Calculated properties

When MAX-phase Mo2GaC is calculated with r2SCAN meta-GGA, the lattice parameter along the a axis is 3.063 angstrom and the c is 13.07 angstrom. As measured, it has a = 3.01, c = 13.18 Å (MAX phase). When monoclinic NbS2Cl2 (C2/m) is calculated with optB88-vdW, the heat of formation is -1.4 eV/atom. When a nanosheet of 3R-MoSSe (thickness of 5 layers) is calculated with r2SCAN+rVV10 (remark: doubtful), the work function is 6.1 eV. When Cd2HgS2Te (P3m1) is calculated with PET-MAD-S 1.6 (machine-learned potential), the heat of formation is -0.5 eV/atom.